Calculated properties

| crystal | case | theory | remark | common logarithm of the forward reaction rate coefficient (per second, from the adsorbed state) at 250 °C |
|---|---|---|---|---|
| amorphous SiO2 with 4.1 OH per nm² | reaction [C2H3O2]* + Mo(NtBu)2(NMe2)2 → NMe2* + [C2H3O2]Mo(NtBu)2(NMe2) (Mo(NtBu)2(NMe2)2 = bis(tert-butylimido)bis(dimethylamido)molybdenum) at a full inhibitor layer of acetic acid (bound by AcOH + OH* → C2H3O2* + H2O; 3.4 per nm²), less one molecule per cell,, 1.45 nm² cell, gas at 10 Pa | transition-state theory on HSE06-D3(BJ)//r²SCAN+rVV10 | not checked against measurements; an unconfirmed saddle; one patch of a glass that a learned potential made; the slab has a lower form; with estimated vibrations | 2.1 |
| a-Si<sub>3</sub>N<sub>4</sub> with an areal density of 4.3 per nm² for NH<sub>2</sub> and 4.3 per nm² for NH | reaction Mo(CO)6 → Mo(CO)5* + CO at a full inhibitor layer of benzotriazole (bound by benzotriazole + NH2* → C6H4N3* + NH3; 3.4 per nm²), less one molecule per cell,, 10 Pa gas pressure, 1.16 nm² cell | transition-state theory on HSE06-D3(BJ)//r²SCAN+rVV10 | not checked against measurements; its edge-sharing tetrahedra may be unusually reactive; one patch of a glass that a learned potential made; the slab has a lower form; with estimated vibrations | -4.1 |
| a-HfO<sub>2</sub> (6.7 OH/nm²) | reaction [C2H5O]* + Ru(EtCp)2 → EtCp* + [C2H5O]Ru(EtCp) (Ru(EtCp)2 = bis(ethylcyclopentadienyl)ruthenium) at a full inhibitor layer of ethanol (bound by EtOH + OH* → C2H5O* + H2O; 5.9 per nm²), less one molecule per cell,, 10 Pa gas pressure, 1.19 nm² cell | transition-state theory on rev-vdW-DF2//r²SCAN+rVV10 | not checked against measurements; from a constrained structure, not a true saddle; one patch of a glass that a learned potential made; with estimated vibrations | -40.4 |
| a-Al<sub>2</sub>O<sub>3</sub> (7.2 OH/nm²) | reaction Mo(cht)(CO)3 → Mo(cht)(CO)2* + CO (Mo(cht)(CO)3 = tricarbonyl(cycloheptatriene)molybdenum) at a full inhibitor layer of butylphosphonic acid (bound by BuPO3H2 + OH* → PC4H10O3* + H2O; 5.4 per nm²), 10 Pa gas pressure, 1.11 nm² cell | transition-state theory on HSE06-D3(BJ)//r²SCAN+rVV10 | not checked against measurements; from a constrained structure, not a true saddle; one patch of a glass that a learned potential made; the reference layer relaxed to a lower form; the slab has a lower form; with estimated vibrations | -121.2 |
| clean W(110) surface | reaction Hf(NMe2)4 → Hf(NMe2)3* + NMe2* (Hf(NMe2)4 = tetrakis(dimethylamido)hafnium) at a full inhibitor layer of methoxytrimethylsilane (bound by SiMe3(OMe) → SiC4H11O* + ½ H2; 2.7 per nm²), 10 Pa gas pressure, 1.48 nm² cell | transition-state theory on rev-vdW-DF2//r²SCAN+rVV10 | not checked against measurements; the inhibitors move aside, over an unknown barrier; with estimated vibrations | -13.6 |
| clean Ru(0001) surface | reaction Ru(cymene)(chd) → Ru(cymene)* + chd* (Ru(cymene)(chd) = (1,3-cyclohexadiene)(p-cymene)ruthenium) at a full inhibitor layer of acetic acid (bound by AcOH → C2H3O2* + ½ H2; 7.6 per nm²), 10 Pa gas pressure, 1.57 nm² cell | transition-state theory on optB88-vdW//r²SCAN+rVV10 | not checked against measurements; a surface atom is drawn up, over an unknown barrier; from a constrained structure, not a true saddle; the inhibitors move aside, over an unknown barrier; with estimated vibrations | -50.9 |
| bare TiN(100) | reaction SiH3(NSi2H6) → SiH3* + NSi2H6*, 1.16 nm² cell, gas at 10 Pa | transition-state theory on rev-vdW-DF2//r²SCAN+rVV10 | this method missed its lab check on sticking probabilities; from a constrained structure, not a true saddle; with estimated vibrations | 12.9 |
| Cu2O(100) with 5.6 bridging OH per nm² (a model of copper's native oxide) | reaction C4H12NSi* + H2O → C4H13NOSi + H* at a full inhibitor layer of bis(dimethylamino)dimethylsilane (bound by SiMe2(NMe2)2 + H* → SiC4H12N* + C2H7N; 1.4 per nm²), 1.43 nm² cell, gas at 10 Pa | transition-state theory on rev-vdW-DF2//r²SCAN+rVV10 | r2SCAN+rVV10 missed its lab check on layers' densities and losses; with estimated vibrations | -3.7 |